Computed values

| Compound | Space group | Functional | Formation energy from the elements [eV/atom] |
|---|---|---|---|
| Sr₂ZnTeO₆ | C2/m, #12 | r²SCAN+rVV10 | -2.31 |
| HfAu₃ | Pmmn, #59 | r2SCAN | -0.51 |
| Li₂Ta₄O₁₁ | R3̄c, #167 | r²SCAN+rVV10 | -3.01 |
| La3SnC | Pm-3m | r²SCAN+rVV10 | -0.63 |